{"compound": "NiAs-type magnesium telluride", "system": "element: Te", "method": "r²SCAN+rVV10, harmonic", "min ω_opt(Γ) (r2SCAN, < 0 if imaginary) [cm⁻¹]": 95, "highest q = 0 phonon frequency from the analytic part of the r2SCAN dynamical matrix [cm⁻¹]": 311, "r2SCAN frequency of the softest cell-doubling mode (imaginary shown as negative) [cm⁻¹]": 53, "largest imaginary phonon frequency (r2SCAN, given as negative, 0 if none) [cm⁻¹]": 0, "highest frequency in the r²SCAN phonon dispersion [cm⁻¹]": 311, "r2SCAN phonon frequency averaged over all modes [cm⁻¹]": 140}